- gaseous Pd(NH2)(hfac), name: amido(hexafluoroacetylacetonato)palladium: ωB97M-V without VV10//ωB97X-D3(BJ) (remark: not checked against measurements) average static electronic dipole polarizability 18.0 Å³
- gaseous TiCl3(hfac), name: trichloro(hexafluoroacetylacetonato)titanium: ωB97M-V without VV10//ωB97X-D3(BJ) (remark: not checked against measurements) average static electronic dipole polarizability 23.2 Å³
- gaseous SiF3(hmds), name: (bis(trimethylsilyl)amino)trifluorosilane: ωB97M-V without VV10//ωB97X-D3(BJ) (remark: not checked against measurements) average static electronic dipole polarizability 22.0 Å³
- gaseous Cu(acac)(PMe3), name: (acetylacetonato)(trimethylphosphine)copper: ωB97M-V without VV10//ωB97X-D3(BJ) (remark: not checked against measurements) average static electronic dipole polarizability 23.9 Å³
- gaseous TiH(vinyl)3, name: hydridotrivinyltitanium: ωB97M-V without VV10//ωB97X-D3(BJ) (remark: not checked against measurements) average static electronic dipole polarizability 16.5 Å³
- gaseous Sb(NEtMe)2(OH), name: bis(ethylmethylamido)(hydroxo)antimony: ωB97M-V without VV10//ωB97X-D3(BJ) (remark: not checked against measurements) average static electronic dipole polarizability 20.7 Å³